CsLiSn₂ (Fd3̄m), (311) surface plane by r²SCAN (remark: may be polar) → surface energy per unit area 0.35 J/m2
K₁₂Ga₅Ge₇H₄₁ (Pm), (001) surface plane by r²SCAN → surface energy per unit area 0.15 J/m2
Sr₉La₆Al₆Re₄O₃₅ (Immm), (101) surface plane by r²SCAN → surface energy per unit area 1.18 J/m2
Ba₄Mn₂TiSbO₁₁ (I4₁md), (100) surface plane by r²SCAN → surface energy per unit area 0.93 J/m2
CaAgBi (Pnma), (101) surface plane by r2SCAN+rVV10 → surface energy per unit area 0.79 J/m2
MgVSiO4 (P4122), (001) surface by r²SCAN → surface energy per unit area 1.57 J/m2
Li15Mn4O(PO4)3P4 (P-42m), (113) surface by r²SCAN (remark: perhaps lowered by a distortion) → surface energy per unit area 1.28 J/m2
Zr₂O₂Te (I4/mmm), (102) surface plane by r²SCAN → surface energy per unit area 1.01 J/m2
CdBr₂Cl₃ (P1), (010) surface plane by r2SCAN+rVV10 → surface energy per unit area 0.24 J/m2
HfZn (Pm3̄m), (211) surface plane by r²SCAN → surface energy per unit area 2.05 J/m2
Cr₂TiCN₂ (P3̄m1), (011̄3) surface plane by r²SCAN (remark: may be polar) → surface energy per unit area 1.86 J/m2
CrCoNiCuH4 (I-4m2), (213) surface by r²SCAN → surface energy per unit area 1.02 J/m2
FeN (iron mononitride) (P6₃mc), (112̄0) surface plane by r²SCAN → surface energy per unit area 1.70 J/m2
Li₂La₂Ge₃ (Cmcm), (112) surface plane by r²SCAN → surface energy per unit area 0.91 J/m2
Li₂₃Mg₆V₃N₁₆ (I4̄3m), (100) surface plane by r²SCAN → surface energy per unit area 0.89 J/m2
Zr₃NbFe₈ (P4̄m2), (211) surface plane by r2SCAN+rVV10 → surface energy per unit area 2.72 J/m2
NiPd₂Zn (P4/mmm), (101) surface plane by r²SCAN → surface energy per unit area 1.76 J/m2
CaCr₂S₄ (Pnma), (100) surface plane by r²SCAN → surface energy per unit area 0.73 J/m2
V₂Fe₄BeSi (P4/mmm), (110) surface plane, NSP calculation by GGA-PBEsol → surface energy per unit area 3.76 J/m2
TaMn₆Pd (Amm2), (100) surface plane by r²SCAN → surface energy per unit area 1.67 J/m2
LuScVFe₃ (R3m), (011̄2) surface plane by r²SCAN → surface energy per unit area 2.00 J/m2
LaThCo₄B₄ (P4/mmm), (001) surface plane, NSP calculation by r²SCAN → surface energy per unit area 1.61 J/m2
CuFeGa₄O₈ (P1̄), (001) surface plane by r2SCAN+U → surface energy per unit area 1.00 J/m2
Ti₁₂Mn₁₂N₅ (F4̄3m), (111) surface plane by r²SCAN → surface energy per unit area 2.04 J/m2
Fe₄In₂O₉ (P3̄c1), (011̄2) surface plane by r²SCAN → surface energy per unit area 1.20 J/m2
CaAuSb (P6₃/mmc), (101̄1) surface plane by r2SCAN+rVV10 → surface energy per unit area 0.76 J/m2
HfNiSi (Pnma), (101) surface plane, NSP calculation by r²SCAN → surface energy per unit area 2.32 J/m2
RbBa₅Nb₂Te₁₀ (I422), (101) surface plane by r²SCAN → surface energy per unit area 0.30 J/m2
Fe₄NiPt₂ (I4/mmm), (101) surface plane by r²SCAN → surface energy per unit area 2.23 J/m2
Cs3PdPb4 (Pmmn), (120) surface by r²SCAN → surface energy per unit area 0.21 J/m2
ScKr₂F₇ (P4mm), (211) surface plane by r²SCAN → surface energy per unit area 0.21 J/m2
MnGa₂Cl₈ (Pc), (110) surface plane by r2SCAN+U+rVV10 (remark: perhaps lowered by a distortion) → surface energy per unit area 0.25 J/m2